Calculated properties

Al2 Fe2 Ir2 Mn1 Ti1 [P-4m2] was studied in SevenNet-l3i5 (machine-learned potential), where its B_0 equals 243 GPa. Co2 Fe3 Ni5 [P3m1] was studied in MACE-MPA-0 (machine-learned potential), where its B_0 equals 173 GPa. Y2Co5Sb2 [P4/mmm] was studied in r²SCAN (remark: doubtful), where its B_0 equals 83 GPa. Within GGA-PBEsol, Co2 Pt5 Sn1 [I4/mmm] is found to have a B_0 of 235 GPa.